Simulation summary

| Formula | Space group | Case | Method | Calculated electronic band gap [eV] | observed |
|---|---|---|---|---|---|
| Na4FeO3 | Cc | no spin | hybrid DFT (HSE06) | 2.26 | - |
| orthorhombic tin(II) oxide | Pmn2₁ | (010) biaxial strain, ε = +1% | GW (G0W0 from PBE) | 2.00 | unstrained SnO (P4/nmm): band gap 0.7 eV (indirect, optical absorption) |
| O3-sodium cobalt oxide | - | - | GW (G0W0 from PBEsol) | 1.71 | - |
| rhombohedral SnGe₅N₈ | R-3m | (11-20) biaxial strain, ε = -2.4% | HSE06@PBE | 2.67 | - |